Computed values

MnCo3 (space group Pmmm) was studied in GGA-PBE, where its cell volume per atom equals 10.7 A^3/atom. ZrWN2 (space group P-6m2) was studied in GGA-PBEsol, where its cell volume per atom equals 12.5 A^3/atom. Within EAM (force field), Ag3Al (space group I4/mmm) is found to have a cell volume per atom of 16.9 A^3/atom. CdZnSnGeO6 (space group R3) was studied in SevenNet-0 (machine-learned potential), where its Hill shear modulus equals 38.33 GPa, its modulus of elasticity (Hill average) equals 100.5 GPa, its stiffness matrix element C11 equals 244.7 GPa, its stiffness matrix element C12 equals 117.3 GPa, its stiffness matrix element C13 equals 49.56 GPa and its stiffness matrix element C33 equals 70.49 GPa. Neutral antisite As on the Co sublattice (As(Co)) in cobalt diarsenide (CoAs2) (space group P-1) (36-atom supercell) was studied in GGA-PBEsol, where its average outward displacement of the defect's nearest neighbors equals 0.174 Å and its maximum host-atom displacement Δr_max equals 0.285 Å. The (010) surface plane of BiSbSTe2 (space group Pm) (d_slab = 14.7 Å) was studied in GGA-PBEsol, where its CBM depth below vacuum equals 4.38 eV. The (100) surface plane of Mo2Ga5 (space group P4/mbm) (d_slab = 9.1 Å) was studied in DFT-LDA (remark: doubtful: it includes the strain energy of another functional's geometry), where its E_surf equals 1.76 J m⁻². Within r²SCAN+D3(BJ), a two-dimensional structure of In2TeSe (space group P3m1) (3 monolayers) (remark: doubtful) is found to have a CBM depth below vacuum of 4.60 eV. Within rSCAN, Pb2MoWO8 (space group I-4) (remark: doubtful: it includes the strain energy of another functional's geometry) is found to have a formation energy referenced to the I41/a phases of PbWO4 and PbMoO4 of 0.166 meV/atom. Within GGA-PBE, the (11-20) surface plane of AgAuCd2Sb2 (space group R3m) (d_slab = 9.4 Å) is found to have a N(E) within ~0.2 eV of E_F of 0.346 states/eV per atom. Li2CdSiGe2 (space group R3m) was studied in optB88-vdW, where its N(E) within ~0.4 eV of E_F equals 0.219 states/eV per atom. Within r²SCAN, the (010) surface plane of W3Mo (space group Cmmm) (d_slab = 4.5 Å) is found to have an E_surf of 3.24 J m⁻².